Calculated properties

r²SCAN ΔSCF on r²SCAN+rVV10 geometries run on bare AlN(10-10) surface, Ta atom (in C8H24N4Ta; bonded to 4 N, and to N of the surface) of reacted Ta(NMe2)5 (split into C8H24N4Ta (on Al and N) and C2H6N (on Al)), coverage 0.59 per nm² (remark: not checked against measurements; other products may be lower; less sure for a transition metal in a compound) finished: initial-state part of the Ta 4f7/2 shift (relative to Ta bonded to 5 N in gaseous Ta(NMe2)5) = 2.75 eV